{"formula": "stannite CZGeSe", "sg": "I-42m, #121", "xc": "MN15", "calculated energy gap between occupied and unoccupied states [eV]": 2.401}
{"formula": "γ-gallium monoselenide", "case": "Ta substitutional on Se (site 1 of 2), 7.14% Ta", "xc": "r2SCAN+rVV10", "calculated energy gap between occupied and unoccupied states [eV]": 0.000}
{"formula": "GaInAg2O4", "sg": "P-3m1, #164", "case": "P substitutional on O (next to 1 Ag and 3 Ga), 1 in 16", "xc": "PBEsol+D3(BJ)", "calculated energy gap between occupied and unoccupied states [eV]": 0.000}
{"formula": "Sn4Cd4Pb8AsTe15", "sg": "Cm, #8", "xc": "PBEsol", "calculated energy gap between occupied and unoccupied states [eV]": 0.000}
{"formula": "ordered Sn0.5Ge0.5Te", "sg": "Pm, #6", "case": "neutral vacant Te site (site 4 of 4), 32-atom cell", "xc": "LDA", "calculated energy gap between occupied and unoccupied states [eV]": 0.000}
{"formula": "Zn4Cd3O7", "sg": "Cm, #8", "case": "Cu substitutional on Zn (site 3 of 4), 1 in 12", "xc": "BEEF-vdW", "calculated energy gap between occupied and unoccupied states [eV]": 0.000}
{"formula": "Sn3Ge9Si2", "sg": "P1, #1", "case": "neutral vacant Ge site (site 2 of 9), 28-atom cell", "xc": "LDA", "calculated energy gap between occupied and unoccupied states [eV]": 0.000}
{"formula": "Cu3TeS3F", "sg": "R3m, #160", "case": "neutral Cu on the S site, 32-atom cell", "xc": "vdW-DF3-opt1", "calculated energy gap between occupied and unoccupied states [eV]": 0.000}
{"formula": "Ag6SiSO8", "sg": "I41/amd", "case": "Zr substituting for Ag (5-fold site), 1 in 12", "xc": "HSE06", "calculated energy gap between occupied and unoccupied states [eV]": 0.000}
{"formula": "AuScBaSe3", "sg": "P2_1/m, #11", "case": "neutral Au on the Se site (next to 3 Au, 2 Ba and 1 Sc), 24-atom cell", "xc": "LDA", "calculated energy gap between occupied and unoccupied states [eV]": 0.000}
{"formula": "Ta3Al2C", "sg": "P4132", "case": "Ge substituting for Ta, 1 in 12", "xc": "HSE06", "calculated energy gap between occupied and unoccupied states [eV]": 0.000}
{"formula": "Zn4Cd3Te7", "sg": "R3m, #160", "case": "Ag substitutional on Cd (site 2 of 3), 1 in 9", "xc": "HSE06", "calculated energy gap between occupied and unoccupied states [eV]": 0.000}
{"formula": "MgAg2GeSe4", "sg": "I-4", "case": "Pb substituting for Ag (site 2 of 2), 1 in 8", "xc": "LDA", "calculated energy gap between occupied and unoccupied states [eV]": 0.000}
{"formula": "lonsdaleite elemental silicon", "case": "substitutional S, 1 in 36", "xc": "r2SCAN", "calculated energy gap between occupied and unoccupied states [eV]": 0.054}
{"formula": "Cd2Pb4Se3Te3", "sg": "Cm, #8", "case": "In substitutional on Pb (site 2 of 4), 1 in 12", "xc": "AM05", "calculated energy gap between occupied and unoccupied states [eV]": 0.000}
{"formula": "Bi2Sr2O5", "sg": "P2_1/m, #11", "case": "Zn substitutional on Bi (site 2 of 2), 1 in 8", "xc": "PBE0", "calculated energy gap between occupied and unoccupied states [eV]": 2.133, "total spin moment per cell [μ_B]": 1, "max. atomic spin moment ms [μ_B]": 0.442}